Computed values

- monolayer of MoS2, then modified (added O: 5.7 per nm²), recoil ejection of MoO6S from the surface, kick along the outward normal to the group MoO6S as a whole, which has 1 Mo-O bond to the surface and whose Mo lies 2.66 Å below the highest atom, 1.40 nm² cell at 0 K: r2SCAN meta-GGA (remark: not checked against measurements) unrelaxed removal energy of neutral MoO6S (all atoms fixed) 2.95 eV
- Be + Xe system (two neutral atoms in free space), lowest-lying state found, classical elastic scattering, repulsive part of the interaction, vs. relative kinetic energy: scalar-relativistic r²SCAN (remark: not checked against measurements) cross section for momentum transfer at an energy of 100 eV 2.91 Å², cross section for momentum transfer at an energy of 300 eV 1.48 Å², cross section for momentum transfer at an energy of 1000 eV 0.640 Å², cross section for momentum transfer at an energy of 3000 eV 0.259 Å²
- bare AlN(10-10), C atom (in C2H6N; bonded to 3 H and N; C-N 1.47 Å) of the adsorbed product of the step Hf(NMe2)4 → Hf(NMe2)3* + NMe2*, coverage 1.08 per nm²: HSE06 ΔSCF on r²SCAN+rVV10 geometries (remark: not checked against measurements; the product may have lower forms) C 1s XPS peak shift in binding energy, with C bonded to 3 H and one N in vapor-phase Hf(NMe2)4 set to zero -1.07 eV
- Al(111) slab, initially bare, with H surface coverage of 7.3 atoms per square nanometre, removal of one surface atom as AlH3(g), 0.83 nm² slab cell: rev-vdW-DF2//r²SCAN+rVV10 (remark: not checked against measurements; a rebuilt layer, which a real surface needn't reach; an upper bound) energy required for removal at the least strongly held site found, any ligands being taken from the surface 1.57 eV
- HCl attack on an In(OH)2(H2O)-OIn(OH)2(H2O) cluster representing In2O3 with In–O bond rupture in aqueous medium, pathway via initial coordination of the entering group to the metal, an alternative to the lowest one located, 3 additional explicit waters, preassembled etchant at 1 mol/L: LC-ωPBE-D3(BJ)/SMD//B3LYP-D4 (remark: this method missed its lab check; the metal has fewer neighbors than in many solids, so may react far more easily than its film; the metal may hold too few waters; ωB97M-V's barriers on metals are below measured ones; forms with a further bridge, which can be much lower, were left out) Gibbs energy of activation at 25 °C taken as the largest increase from the reactants or any preceding minimum 37.7 kJ/mol
- amorphous SiO2 with 4.1 OH per nm², carrying the product of O-H* + MoCp2H2 → O-MoH(C5H5)2* + H2, reaction MoH(C5H5)2* + H2 → MoH2(C5H5)2* + H* (with that H on an atom that held the fragment), in-plane cell area 1.45 nm²: r²SCAN+rVV10 (remark: not checked against measurements; a product has no bond to the surface, and might desorb; one patch of a glass that a learned potential made; other bonds change too; the precursor's own reaction is doubtful; the slab has a lower form) E(adsorbed products) − E(separated reactants) -0.31 eV
- clean (111) surface of platinum, MoO2Cl2 adsorbed on a full inhibitor layer of (dimethylamino)trimethylsilane (bound by SiMe3(NMe2) → SiC5H14N* + ½ H2; 1.8 per nm²), in-plane cell area 1.67 nm², pressure of the gas 10 Pa: transition-state theory on optB88-vdW//r²SCAN+rVV10 (remark: not checked against measurements; with estimated vibrations) log10(equilibrium coverage) of the molecularly adsorbed species at 400 °C, as a fraction of sites and with reactions neglected -7.9
- free-standing (112)-oriented anatase TiO2 film (I41/amd, 6 cation layers thick), NH3 uptake: 1 per 29 Å² per face: HSE06 on r²SCAN+rVV10 geometries (remark: not checked against measurements; sensitive to the arrangement of H) absolute vacuum-level difference between the two surfaces 0.01 eV, Δ(E_vac − E_VBM) relative to the bare film (bulk VBM, mean of the two faces) -1.94 eV